First-principles data

vacant O site near the boundary between non-crystalline Hf0.5Zr0.5O2 and non-crystalline SiO2, 2-coordinated site (all Si) in amorphous SiO2, 3.1 Å away from interface 1 by HISS (remark: one site in one model; not converged with the cell's size; the same calculation in HSE06 missed its lab check) -> transition level above valence band of amorphous Hf0.5Zr0.5O2 (+2/0) 3.50 eV